First-principles data

Compound & System & Functional & Remark & Result \\
\hline
bare β-Si3N4(0001) & band of the antisymmetric deformation of CH3 bonded to N (the lower in wavenumber of 2 such; one mode per cell) at the reacting site after the step Hf(NEtMe)4 → Hf(NEtMe)3* + NEtMe*, 1.5 nm² cell & DFT (PBEsol) & not checked against measurements; the product may have lower forms & per-cell infrared absorption intensity for light polarized normal to the surface 2.3 km/mol \\
H-terminated Si(100)-(2×1) (one H per dimer atom) & band of the rock of CH3 bonded to O (4 modes per cell) at the reacting site after the step Si-H* + Si(nPr)(OMe)3 → Si-Si(nPr)(OMe)2* + MeOH, lateral cell size 1.2 nm² & DFT (PBEsol) & not checked against measurements; the product may have lower forms; rough, from few k-points & IR intensity per cell summed over both in-plane directions 230 km/mol \\
amorphous SiO2 surface model (OH coverage = 4.1 nm⁻²) & band of the bend of CH bonded to two C (mixed with the C-C stretch of CH bonded to two C; the 2nd highest in wavenumber of 6 such; one mode per cell) at the reacting site after the step O-H* + SiPh(OMe)3 → O-SiPh(OMe)2* + MeOH, lateral cell size 1.5 nm² & DFT (PBEsol) & not checked against measurements; one small patch, and a learned potential made the glass; the product may have lower forms & per-cell infrared absorption intensity for light polarized normal to the surface 0.3 km/mol \\
hydroxylated (-111)-oriented monoclinic HfO2 surface with 2.3 × 10¹⁴ terminal and 2.3 × 10¹⁴ bridging OH per cm² & band of the bend of OH bonded to two Hf (the 2nd highest in wavenumber of 4 such; one mode per cell) at the reacting site before the step (O)2HfCl2* + H2O → (O)2HfCl(OH)* + HCl (earlier: HfCl4 binds at O-H and loses Cl as HCl, then the grafted group loses Cl as HCl to another O-H), lateral cell size 1.3 nm² & DFT (PBEsol) & not checked against measurements; rough, from few k-points & IR intensity per cell summed over both in-plane directions 85 km/mol \\